Computed values

RuTi5(10-10) surface (P6_3/mmc), t_film = 9.4 Å
functional: GGA-PBEsol
γ_surf: 1.81 J/m²

Hf2MgZr(110) surface (P4mm), t_film = 6.6 Å
functional: PET-OMAD-S (machine-learned potential)
γ_surf: 1.52 J/m²

CoPd2Sc4Zn(10-10) surface (R-3m), t_film = 4.0 Å
functional: HSE06
remark: doubtful: it includes the strain energy of another functional's geometry
γ_surf: 1.48 J/m²

BeS2Zn(010) surface (Pmc2_1), t_film = 18.8 Å
functional: HSE06
γ_surf: 0.53 J/m²

Al2Au2Sr(100) surface (P4/nmm), t_film = 8.9 Å
functional: PET-MAD-S 1.6 (machine-learned potential)
γ_surf: 0.97 J/m²

MgY2GeO6 (R-3), (11-20) surface, 5.4 Å film
functional: SevenNet-0 (machine-learned potential)
γ_surf: 0.94 J/m²

Ga3PdRh2Sc3(10-10) surface (P-62m), t_film = 6.2 Å
functional: vdW-DF2
remark: doubtful: it includes the strain energy of another functional's geometry
γ_surf: 1.30 J/m²

CuPbY(10-10) surface (P6_3mc), t_film = 3.9 Å
functional: r2SCAN+rVV10
remark: doubtful: it includes the strain energy of another functional's geometry
γ_surf: 1.39 J/m²